Simulation summary

r2SCAN+rVV10 gives the etch step (*O)3Si(OH) + HF(g) + H2O(g) → (*O)2SiF(OH) + *OH + H2O(g) (HF breaking the Si-O back bond, with H2O as the proton's relay) on a-SiO<sub>2</sub> slab carrying 1.4 free OH per nm² of surface (Si center with Si-O distances of 1.62, 1.63, 1.65 and 1.66 Å before reaction, 1.66 Å bond cleaved, 1.45 nm² simulation cell) (remark: one patch of a glass that a learned potential made; one site of one small amorphous model; the surface is metastable, as it has a lower form) an E<sub>HOMO</sub> − E<sub>vac</sub> of the slab before reaction of -8.00 eV, a slab LUMO energy vs. vacuum before the reaction step of -2.21 eV and a change Δp in the outward component of the cell's electric dipole moment from the starting surface to the activated complex of 0.03 e Å.

HSE06-D3(BJ)//r2SCAN+rVV10 gives the hydrogen-terminated 4H-SiC(0001) surface with one H bonded to each topmost Si (0.98 nm² of surface per supercell) (remark: on the hexagonally stacked one of this polytype's two terraces) a highest occupied level of the slab relative to vacuum of -6.51 eV and a conduction band minimum of the slab relative to vacuum of -3.08 eV.

HSE06-D3(BJ)//r2SCAN+rVV10 gives native copper oxide modeled as Cu<sub>2</sub>O(100) with 5.6 bridging OH nm⁻² (1.43 nm² of surface per supercell) a highest occupied level of the slab relative to vacuum of -4.89 eV and a conduction band minimum of the slab relative to vacuum of -2.50 eV.

r2SCAN+rVV10 gives HF-covered Ge(100), 4.7 molecules/nm² adsorbed on the clean p(2×2) buckled-dimer reconstruction (periodic surface cell, 1.28 nm² in area) (remark: a rebuilt layer, which a real surface needn't reach; this method missed its lab check on level shifts) a valence band maximum of the slab relative to vacuum of -5.55 eV and a conduction band minimum of the slab relative to vacuum of -4.05 eV.

r2SCAN+rVV10 gives the etch step (*N)2(*NH)SnF + HF(g) → (*N)2SnF2···*NH2 (HF adding across the Sn-N back bond (to *NH); Sn in place of the reacting Si atom) on β-Si3N4(0001) with 6.0 NH2 and 6.0 NH per nm² (1.50 nm² cell) an E<sub>HOMO</sub> − E<sub>vac</sub> of the slab before reaction of -4.54 eV, a slab LUMO energy vs. vacuum before the reaction step of -0.92 eV and a shift in the cell's outward dipole moment in the adsorbed-product state, referenced to the surface before the step of -0.13 e Å.

r2SCAN+rVV10 gives amorphous-phase HfF<sub>4</sub> (periodic surface cell, 1.39 nm² in area) (remark: one site of one small amorphous model) a valence band maximum of the slab relative to vacuum of -10.42 eV and a conduction band minimum of the slab relative to vacuum of -3.90 eV.

r2SCAN+rVV10 predicts that a full inhibitor layer of hexanethiol (bound by HexSH + OH* → C6H13S* + H2O) on amorphous Al2O3 with 7.2 OH per nm² (1.11 nm² cell, 4.5 molecules per nm²) (remark: one patch of a glass that a learned potential made; the slab has a lower form) has a highest occupied level of the slab relative to vacuum of -5.29 eV and a conduction band minimum of the slab relative to vacuum of -2.16 eV.

r2SCAN+rVV10 gives a neutral Pb atom on Si's site in H-covered Si(001)-2×1 (2.36 nm² cell) (remark: its k-points omit Γ, so the gap may be too wide) a highest occupied level of the slab (with Pb in the sixth atomic layer, relative to vacuum) of -5.00 eV, a lowest unoccupied level of the slab (with Pb in the sixth atomic layer, relative to vacuum) of -3.66 eV, a highest occupied level of the slab (with Pb in the ninth atomic layer, relative to vacuum) of -5.00 eV and a lowest unoccupied level of the slab (with Pb in the ninth atomic layer, relative to vacuum) of -3.66 eV.

HSE06//r2SCAN+rVV10 gives initially clean wurtzite ZnO (10-10) with 6.0 O per nm² replaced by F at 2 F per O (periodic surface cell, 1.34 nm² in area) a valence band maximum of the slab relative to vacuum of -8.20 eV and a conduction band minimum of the slab relative to vacuum of -5.55 eV.

r2SCAN+rVV10 gives the etch step *Al + *NH2 + HI(g) → *Al-I + NH3(g) (HI turning NH2 into NH3) on AlN(0001) with 75% of the top-layer Al atoms terminated by NH<sub>2</sub> and 25% by NH<sub>3</sub> (simulation box with 1.00 nm² in-plane area) (remark: one edge is a state of the slab's back; other bonds change too; the polar slab has an unscreened field) a highest occupied eigenvalue of the reacted slab, referenced to the vacuum level, with no gas-phase products present of -4.92 eV and a bottom of the slab's unoccupied states relative to vacuum at the end of the step, with any evolved gas removed of -3.11 eV.

r2SCAN+rVV10 predicts that a full inhibitor layer of benzotriazole (bound by benzotriazole + OH* → C6H4N3* + H2O) on a-HfO<sub>2</sub> slab with 6.7 surface OH per nm² (surface cell area 1.19 nm², 4.2 molecules nm⁻²) (remark: one patch of a glass that a learned potential made) has a highest occupied level of the slab relative to vacuum of -5.12 eV and a conduction band minimum of the slab relative to vacuum of -2.24 eV.

HSE06//r2SCAN+rVV10 predicts that Si(100)-(2×1) passivated with one H per dimer atom, in which 3.4 H/nm² have been swapped for Br (periodic surface cell, 1.18 nm² in area) (remark: r2SCAN+rVV10 missed its lab check on level shifts) has a valence band maximum of the slab relative to vacuum of -6.14 eV and a conduction band minimum of the slab relative to vacuum of -4.31 eV.